Calculated properties

H interstitial near the m-HfO$_{2}$(001)/a-SiO$_{2}$ interface (depth of 0.5 Å in amorphous SiO$_{2}$ from interface 2, 1 O neighbor(s) in charge state +1, 2 Hf neighbor(s) in charge state -1) was studied in HISS (remark: one site in one model; shallow levels aren't counted), where its stable charge state (E$_{F}$ at VBM of monoclinic HfO$_{2}$) equals 1 e and its stable charge state for a Fermi level at the conduction band bottom of monoclinic HfO$_{2}$ equals -1 e.